Simulation summary

When the CsCl-type RuAl(110) / 4 atomic planes of hcp Ru(0001) / CsCl-type RuAl(110) junction (listed bottom to top, 5:10:5 surface-cell match, strain ≤ 3.2%, close-packed rows parallel) is calculated with DFT (PBEsol) (remark: the same calculation in r2SCAN missed its lab check; an idealized interface), the adhesion energy Wad between the Ru film and the top RuAl is 4.91 J m-2.
We ran r2SCAN meta-GGA on the rock-salt ZrN(001) / bcc W(110) junction (stacking from bottom to top, 4:6 coincidence cell, strain ≤ 1.8%, close-packed rows rotated by 11° from one crystal to the next) (remark: this method missed its lab check; an idealized interface) and found that its work of adhesion between ZrN (bottom) and W (top) is 2.58 J m-2.
When the coincidence interface of tetragonal MoSi2(110) with Ti(0001) (domain matching at 4:9 surface unit cells, 0.1° twist, Ti carrying strains of 2.8% and 2.5%) is calculated with DFT (PBEsol) (remark: the same calculation in r2SCAN missed its lab check; an idealized interface; its electronic or magnetic state is unsure), the work of adhesion (W_adh) is 4.27 J m-2.
We ran r2SCAN meta-GGA on the bcc Mo(110) / 4 atomic planes of CsCl-type RuAl(110) / bcc Mo(110) junction (listed bottom to top, 4:2:4 surface-cell match, strain ≤ 2.8%, close-packed rows parallel) (remark: this method missed its lab check; an idealized interface; it has moments that may be an artifact) and found that its adhesion energy per unit area at the upper Mo/RuAl interface is 5.60 J m-2.
When the TaN(111) (B1, N-terminated)/Ir(111) (A1) heterojunction (stacking from bottom to top, 3:4 coincidence cell, strain ≤ 0.5%, close-packed rows rotated by 30° from one crystal to the next) is calculated with RPBE (remark: the same calculation in r2SCAN missed its lab check; an idealized interface), the work of adhesion between TaN (bottom) and Ir (top) is 0.52 J m-2.
We ran RPBE on the CsCl-type NiAl(110) / 4 atomic planes of Mo2N (fcc metal with ordered N in half of its octahedral holes)(001) / CsCl-type NiAl(110) junction (layers given from bottom to top, coincidence supercell of 3:2:3 surface cells, strain ≤ 3.2%, close-packed directions rotated by 11° then 11° from one crystal to the next) (remark: the same calculation in r2SCAN missed its lab check; an idealized interface) and found that its work of adhesion between the Mo2N and the upper NiAl is 1.86 J m-2.
When the fcc Ir(111) / 4 atomic planes of CsCl-type RuAl(110) / fcc Ir(111) junction (listed from the bottom up, matched at 15:8:15 surface cells, strained by up to 2.2%, close-packed rows parallel, the two leads twinned) is calculated with DFT (PBEsol) (remark: the same calculation in r2SCAN missed its lab check; an idealized interface), the adhesion energy per unit area at the upper Ir/RuAl interface is 4.96 J m-2.
We ran DFT (PBEsol) on the C11b MoSi2(110) / 4 atomic planes of bcc Ta(110) / C11b MoSi2(110) junction (layers given from bottom to top, coincidence supercell of 3:7:3 surface cells, strain ≤ 2.1%, close-packed directions rotated by 6° then 6° from one crystal to the next) (remark: the same calculation in r2SCAN missed its lab check; an idealized interface) and found that its adhesion energy Wad between the Ta film and the top MoSi2 is 4.57 J m-2.
When the fcc Cu(111) / 1 atomic plane of rock-salt TiN(001) / fcc Cu(111) junction (listed from the bottom up, matched at 5:3:5 surface cells, strained by up to 2.3%, each crystal's close-packed rows turned from the last one's by 14° then 14°, the two leads aligned) is calculated with r2SCAN meta-GGA (remark: this method missed its lab check; an idealized interface), the adhesion energy per unit area at the upper Cu/TiN interface is 1.67 J m-2.
When the Mo(110)/VSi2(0001) contact (bcc Mo, C40 VSi2) (stacking from bottom to top, 10:4 coincidence cell, strain ≤ 0.8%, close-packed rows rotated by 4° from one crystal to the next) is calculated with r2SCAN meta-GGA (remark: this method missed its lab check; an idealized interface), the Wad of the Mo/VSi2 interface with Mo below is 4.26 J m-2.
When the coincidence interface of Si-terminated NiSi2(111) with O-terminated α-quartz SiO2(0001) (7:4 coincidence cell, rotation angle 19.1°, SiO2 strained by 2.4% and 2.4%) is calculated with DFT (PBEsol) (remark: the same calculation in r2SCAN missed its lab check; an idealized interface; a lower structure may exist; the partner has distorted; the bare oxygen-rich face may have a lower form), the work of adhesion (W_adh) is 4.69 J m-2 and the work of separation for cleavage at the interface, each surface retaining its interfacial atoms is 5.27 J m-2.
When the fcc Cu(001) / fcc Rh(001) junction (listed from the bottom up, matched at 10:9 surface cells, strained by up to 0.4%, each crystal's close-packed rows turned from the last one's by 18°) is calculated with DFT (PBEsol) (remark: the same calculation in r2SCAN missed its lab check; an idealized interface), the Cu/Rh work of adhesion, Cu lower and Rh upper is 3.55 J m-2.
We ran r2SCAN meta-GGA on the fcc Cu(111) / D023 Al3Zr(114) junction (stacking from bottom to top, 22:2 coincidence cell, strain ≤ 2.1%, close-packed rows rotated by 7° from one crystal to the next) (remark: this method missed its lab check; an idealized interface) and found that its Wad of the Cu/Al3Zr interface with Cu below is 2.69 J m-2.
When the interface of fcc Cu(111) with overlying hcp Ru(0001) (listed from the bottom up, coherent, strained by up to 3.5%, close-packed rows parallel) is calculated with DFT (PBEsol) (remark: the same calculation in r2SCAN missed its lab check; an idealized interface), the Cu/Ru work of adhesion, Cu lower and Ru upper is 3.98 J m-2.
We ran vdW-DF-cx on the Si-terminated fluorite CoSi2(111) / one sheet of h-BN / Si-terminated fluorite CoSi2(111) junction (listed from the bottom up, matched at 4:9:4 surface cells, close-packed rows parallel, the two leads twinned, taking the sheet's zigzag rows) (remark: the same calculation in r2SCAN missed its lab check; an idealized interface) and found that its work of adhesion (between the h-BN and the upper CoSi2) is 0.38 J/m².
We ran r2SCAN meta-GGA on the MnP-type NiSi(010) / C11b MoSi2(110) junction (listed from the bottom up, matched at 5:8 surface cells, strained by up to 2.4%, each crystal's close-packed rows turned from the last one's by 2°) (remark: this method missed its lab check; an idealized interface; a lower structure may exist) and found that its interfacial work of adhesion between the NiSi underlayer and the MoSi2 overlayer is 3.14 J m-2.